Computed values

We ran DFT-PBEsol on CsZnIrCl6 [P312] and found that its bulk modulus is 21 GPa.
When CoNiAl [#156] is calculated with hybrid DFT (HSE06) (remark: doubtful: the cell isn't fully relaxed), the energy of formation is -0.12 eV per atom.
We ran AM05 on Tl2Al3P3S3 [Pmm2] and found that its mean electron mass is 0.21 electron masses.
We ran DFT (r2SCAN) on Ti₂Si₂MoC₅ [#156] and found that its density of states within about 0.2 eV of the Fermi level is 0.347 states/eV per atom.
We ran PBE0 on cubic ScF₃ and found that its calculated smallest direct gap is 10.11 eV.
When Cd6Zn2Se5Te3 [P3m1] (+2.25% shear strain between [0001] and [1-100]) is calculated with hybrid DFT (HSE06), the calculated band gap is 0.92 eV.
We ran DFT-PBEsol on MnFe₅Al₄ [#123] (remark: doubtful; without LO-TO splitting) and found that its top optical phonon is 366 cm⁻¹.
We ran PBEsol+DMFT on La₄NiPdN₄ [#65] and found that its largest lasting moment of a d shell in the paramagnet is 0.006 μB, its largest instantaneous moment of a d shell is 0.782 μB and its mass enhancement of the quasiparticles is 1.010.
When Ta5Mn3 [P4/mmm] is calculated with DFT-PBEsol, the volume is 14.9 Å³ per atom.
We ran BEEF-vdW on TaMoRu2Ni2Si6 [Cm] (+3% uniaxial strain along [001]) and found that its volume is 15.3 Å³ per atom.
We ran AM05 on Ta₂TiSiC₄ [#156] and found that its density of states within about 0.2 eV of the Fermi level is 0.451 states/eV per atom.
When h-W₂N₃ ([0001] axis strained uniaxially by +3.6%) is calculated with DFT (LDA), the calculated band gap is 0.00 eV.